DFT results

Calculations on Ti3Zr3N (Fd-3m) (start: PBEsol) with G0W0 from PBEsol yield a lifetime of electrons at 2 eV by G0W0 from PBEsol of 3.8 fs, an inelastic mean free path of electrons at 2 eV by G0W0 from PBEsol of 0.6 nm, a lifetime of holes at 2 eV by G0W0 from PBEsol of 1.7 fs, an inelastic mean free path of holes at 2 eV by G0W0 from PBEsol of 0.3 nm and an inelastic mean free path of electrons at 5 eV by G0W0 from PBEsol of 0.2 nm.
With r2SCAN, we obtain for Al2ZnHf (P4/mmm) an energy of formation of -0.42 eV per atom.
With r2SCAN, we obtain for MgCu2SiTeSe3 (Cm) a net moment of 0.00 μB per atom.
Calculations on Y4Te7 (P-42m) with r2SCAN+rVV10 yield a density of 6.28 g/cm³, an energy above competing phases of 35 meV/atom, a cohesive energy of 4.68 eV/atom and a states at Fermi level of 0.14 per eV per atom.
With r2SCAN+rVV10, we obtain for the (10-17) surface of In3Se2 (R-3m) a work function of 4.64 eV.
With r2SCAN+U, we obtain for Mg3Ni3MnO8 (R-3m) a largest atomic moment of 2.66 μB, a magnetisation of 0.24 T and a lead of parallel spins over the best other order of -10 meV per magnetic atom.
With r2SCAN, we obtain for the (310) surface plane of Sn7Co3 (Im-3m) (no spin) a surface energy of 0.63 J/m².
With Boltzmann equation in r2SCAN, we obtain for Be2TeS (I-42d) a share of the lattice thermal conductivity that is tunnelling between modes at 300 K by the Boltzmann equation in r2SCAN of 0.47 %, a ratio of the lattice thermal conductivity in r2SCAN at 300 K in the best direction to that in the worst of 1.12, a lattice thermal conductivity in r2SCAN at 300 K in the worst direction of 30.81 W/(m K), a mean width of the phonons, as a share of their frequency, in r2SCAN at 300 K of 0.4 % and a mean lattice thermal conductivity at 300 K by the Boltzmann equation in r2SCAN of 32.08 W/(m K).
With r2SCAN, we obtain for ZnCu4Ni3 (C2/m) a spin polarisation of the current, negative for the minority spin of 0.00 %, a lowest plasma frequency of any direction of 4.81 eV, a highest plasma frequency of any direction of 5.55 eV, a resistivity times mean free path of 8.9 10⁻¹⁶ Ω m², a resistivity times mean free path, along the best axis of 7.2 10⁻¹⁶ Ω m² and a resistivity times mean free path, along the worst axis of 10.6 10⁻¹⁶ Ω m².
With HSE06, we obtain for Ba3BO3P (P63/mmc) a lattice thermal conductivity along a at 300 K by the Boltzmann equation in HSE06 of 1.58 W/(m K), a lattice thermal conductivity along b at 300 K by the Boltzmann equation in HSE06 of 1.58 W/(m K), a lattice thermal conductivity along c at 300 K by the Boltzmann equation in HSE06 of 1.38 W/(m K), a free path beyond which half of the heat is carried at 300 K by the Boltzmann equation in HSE06 of 29.0 nm, a mean lattice thermal conductivity with one isotope of each element at 300 K by the Boltzmann equation in HSE06 of 1.54 W/(m K) and a share of the heat-carrying phonons' scattering that is by four-phonon collisions at 300 K by the Boltzmann equation in HSE06 of 11.1 %.
With r2SCAN+rVV10, we obtain for Mg2ZnP2 (P3m1) a density of 3.22 g/cm³, an energy above competing phases of 12 meV/atom and a cohesive energy of 3.12 eV/atom.
With r2SCANh, we obtain for Al4Ga2O9 (C2/m) a volume of 9.6 Å³ per atom.
Calculations on the (105) surface of FeCo5Al4 (P4/mmm) with r2SCAN yield a work function of 4.79 eV.
With r2SCAN+rVV10, we obtain for PtSeS (P3m1) a net moment of 0.00 μB per atom.
With r2SCAN, we obtain for Ta3TlO9 (P21/m) a volume of 12.7 Å³ per atom.
Calculations on SnBa2Te3 (C2/m) (temperature: 600, bands: hse06, carriers: electrons, doping: 19) with phonons at Γ and the response to a field (r2SCAN+rVV10) yield a static permittivity, as AMSET was given it of 31.4 and a polar phonon's effective energy of 15 meV.
Calculations on the (01-11) surface plane of Ga2V3TiC2 (P3m1) with r2SCAN yield a surface energy of 2.27 J/m².
With vdW-DF-cx, we obtain for TiTe5 (Cmcm) a volume of 30.7 Å³ per atom.
Calculations on the (0001) surface plane of OsSc6O12 (R-3) with r2SCAN yield a surface energy of 0.86 J/m².
With r2SCAN, we obtain for Zr3HfO8 (I-42m) a lattice thermal conductivity in its best direction at 300 K by the Boltzmann equation in r2SCAN of 3.79 W/(m K).
With r2SCAN, we obtain for the (310) surface plane of Cd2Ge2As3P (C2) a surface energy of 0.66 J/m².
With r2SCAN, we obtain for Ag10Si4O13 (P-1) an energy of formation of -1.41 eV per atom.
Calculations on lithium calcium orthosilicate (I-42m) with r2SCAN yield an energy of formation of -2.91 eV per atom.
With r2SCAN+rVV10, we obtain for Au2SiF8 (P-1) a density of 6.66 g/cm³, an energy above competing phases of 52 meV/atom and a cohesive energy of 3.84 eV/atom.